At the PET-OMat-S (machine-learned potential) level, Ge5Si4C in R3m shows a formation energy of 0.27 eV atom⁻¹.
At the PET-MAD-S 1.6 (machine-learned potential) level, MgCdZn3Te5 in Imm2 shows a formation energy of -0.68 eV atom⁻¹.